InGaZnO4 in a low-density amorphous state at 5.53 g/cm³, O atom (bonded to 1 Ga and 2 Zn at 1.78 to 1.95 Å), defect-free, quenched sample 8
functional: LAK on r²SCAN geometries
remark: such values missed their lab check; a learned potential made the glass
¹⁷O C_Q: 4.73 MHz